InBi (space group I4/m), (110) surface, 8.5 Å film / r2SCAN meta-GGA / surface energy 0.38 J/m²
CsAuSe3 (space group C2/c), (001) surface, 14.1 Å film / PET-MAD-S 1.6 (machine-learned potential) / surface energy 0.13 J/m²
Ba2CuP2O8 (space group C2/m), (001) surface, 19.8 Å film / SevenNet-0 (machine-learned potential) (remark: not the ground state) / surface energy 0.31 J/m²
(11-20) Ru2Co3Ni surface (space group P3m1, No. 156), 7.8 Å thick / HSE06 hybrid DFT (remark: doubtful: it includes the strain energy of another functional's geometry) / surface energy 2.20 J/m²
(1 0 0) ordered InP0.25As0.5Sb0.25 surface (space group I-42m, No. 121), 12.3 Å thick / DFT (PBEsol) / surface energy 0.83 J/m²
(0 0 1) LaZr2Sn surface (space group Cmcm, No. 63), 6.6 Å thick / HISS (remark: doubtful: it includes the strain energy of another functional's geometry) / surface energy 1.52 J/m²
(1 0 0) Mg2Ag2In surface (space group P4/mbm, No. 127), 7.5 Å thick / r²SCAN+SOC / surface energy 0.88 J/m²
(1 0 0) LaNbMnGe2 surface (space group I-4m2, No. 119), 8.1 Å thick / BEEF-vdW (remark: doubtful: it includes the strain energy of another functional's geometry) / surface energy 1.60 J/m²
(0 0 1) Pd3AgZn surface (space group C2/m, No. 12), 14.1 Å thick / r2SCAN meta-GGA / surface energy 1.45 J/m²
NbW (space group P4/nmm), (100) surface, 11.3 Å film / r²SCAN+SOC / surface energy 2.84 J/m²
(1 0 0) LaNi2BiAs surface (space group P4/nmm, No. 129), 4.4 Å thick / DFT-LDA (remark: doubtful: it includes the strain energy of another functional's geometry) / surface energy 1.00 J/m²
(1 1 0) CsBiN surface (space group C2/m, No. 12), 9.2 Å thick / HSE12s+SOC (remark: doubtful: it includes the strain energy of another functional's geometry) / surface energy 0.14 J/m²
(1 1 1) vacancy-ordered double perovskite Cs2HfBr6 surface (space group Fm-3m, No. 225), 18.7 Å thick / HSE06 hybrid DFT / surface energy 0.05 J/m²
(1 0 0) LaCoN3 surface (space group P-1, No. 2), 12.1 Å thick / BLYP (remark: doubtful: it includes the strain energy of another functional's geometry) / surface energy 0.52 J/m²
(1 1 0) BaCa4Zn surface (space group P4/mmm, No. 123), 8.1 Å thick / r²SCAN+SOC (remark: doubtful: it includes the strain energy of another functional's geometry) / surface energy 0.45 J/m²
(1 0 1) TiNiCu2 surface (space group P4/nmm, No. 129), 8.8 Å thick / r2SCAN meta-GGA / surface energy 2.38 J/m²
AuBi (space group Fm-3m), (110) surface, 14.4 Å film / HISS+SOC (remark: doubtful: it includes the strain energy of another functional's geometry) / surface energy 0.43 J/m²
(0 1 0) Ag2CuAl4 surface (space group Imm2, No. 44), 9.6 Å thick / r²SCAN+D3(BJ)-ATM (remark: doubtful: the cell's symmetry or starting geometry may have kept it from a lower structure) / surface energy 1.29 J/m²
(1 0 0) YPd3Au4 surface (space group I4/mmm, No. 139), 10.2 Å thick / vdW-DF2 (remark: doubtful: it includes the strain energy of another functional's geometry) / surface energy 0.87 J/m²
VMo3 (space group Fm-3m), (110) surface, 8.7 Å film / HISS (remark: doubtful: it includes the strain energy of another functional's geometry) / surface energy 3.43 J/m²
Hf2Se3 (space group C2/c), (010) surface, 11.1 Å film / DFT (PBEsol) / surface energy 0.71 J/m²
(1 0 0) Pt7Ag5 surface (space group P2/m, No. 10), 17.8 Å thick / PET-OMAD-S (machine-learned potential) / surface energy 1.78 J/m²
(1 0 0) Cs5H4Br surface (space group C2/m, No. 12), 13.2 Å thick / HSE06 hybrid DFT / surface energy 0.16 J/m²
Zr2TiC2 (space group C2/m), (010) surface, 7.0 Å film / DFT-LDA (remark: doubtful: it includes the strain energy of another functional's geometry) / surface energy 2.03 J/m²
Ru3NiAl6 (space group Amm2), (010) surface, 6.5 Å film / DFT (PBEsol) / surface energy 1.96 J/m²
(11-20) TlO3Cl surface (space group R3m, No. 160), 11.9 Å thick / HSEsol (remark: doubtful: it includes the strain energy of another functional's geometry) / surface energy 0.12 J/m²
MnGe4Se5 (space group I4), (110) surface, 12.3 Å film / SevenNet-l3i5 (machine-learned potential) / surface energy 0.11 J/m²
BaPt4Si4 (space group I4/m), (001) surface, 6.9 Å film / r2SCAN meta-GGA / surface energy 1.13 J/m²
(0 0 1) TiO2 surface (space group Pnma, No. 62), 4.5 Å thick / r2SCAN meta-GGA / surface energy 0.87 J/m² [observed: TiO2 (rutile, P42/mnm): mean surface energy 2.2 J/m² (anhydrous surface)]
(1 0 0) Cs2TiClBr5 surface (space group I4mm, No. 107), 3.7 Å thick / r²SCAN+SOC (remark: doubtful: it includes the strain energy of another functional's geometry) / surface energy 0.13 J/m²
(1 0 1) Sm2SbO2 surface (space group I4/mmm, No. 139), 3.7 Å thick / DFT (PBEsol) / surface energy 0.80 J/m²
(1 1 0) Sc2TiAs3 surface (space group I4/mmm, No. 139), 10.6 Å thick / HSE06 hybrid DFT (remark: doubtful: it includes the strain energy of another functional's geometry) / surface energy 0.61 J/m²